Computed values

KNaLi2Te2 in Pccm, 2 + 2 superlattice / PBEsol / average electron effective mass: 0.23 m₀
ScInGaAlO6 in #146, (2+2) SL / vdW-DF-cx / average electron effective mass: 0.34 m₀
CsKPtC2 in #13, (2+2) SL / PBEsol / average electron effective mass: 0.32 m₀
Sn4SSe3 in #6 / rev-vdW-DF2 / average electron effective mass: 0.18 m₀
In2Al2AsP2Sb in Pm / PBEsol / average electron effective mass: 0.08 m₀
4H-ZnSe / PBE / average electron effective mass: 0.09 m₀; vs expt.: ZnSe (cubic, F-43m): electron mass = 0.17 m_e
PbBr2 in #136 / PBEsol (remark: doubtful) / average electron effective mass: 0.30 m₀
InGaPAs in #25, (1+1) SL / r2SCAN / average electron effective mass: 0.06 m₀